1. luzonite-type Ga3InN4: DFT (r2SCAN) single-axis rms displacement u_rms (In, 0 K) 0.032 Å, single-axis rms displacement u_rms (Ga, 0 K) 0.036 Å, single-axis rms displacement u_rms (N, 0 K) 0.049 Å
2. Ba2SnTe3 [P-3m1]: r2SCAN+rVV10 single-axis rms displacement u_rms (Ba, 0 K) 0.042 Å, single-axis rms displacement u_rms (Sn, 0 K) 0.057 Å, single-axis rms displacement u_rms (Te, 0 K) 0.043 Å